Calculated properties

| Crystal | Case | Functional | Average length of the stretching bonds [Å] |
|---|---|---|---|
| hydroxylated (101) face of α-cristobalite SiO2 with 4.9 OH nm⁻² present as single silanols | band of the Si-O stretch of OH bonded to Si (mixed with the bend of OH bonded to Si; motion of the slab's own bonds; one mode per cell) at the reacting site before the step O-MoCl3(OH)* + H2O → O-MoCl2(OH)2* + HCl (earlier: MoCl5 binds at O-H and loses Cl as HCl, then H2O replaces the grafted group's Cl with OH, releasing HCl), 1.6 nm² cell | DFT (PBEsol) | 1.630 |